{"compound": "PtPdCo2", "space_group": "Cmmm", "method": "PBEsol+DMFT", "largest persistent d-electron local moment in the paramagnet [μB]": 1.617, "max. instantaneous d moment [μB]": 1.913, "mass enhancement m*/m": 4.390}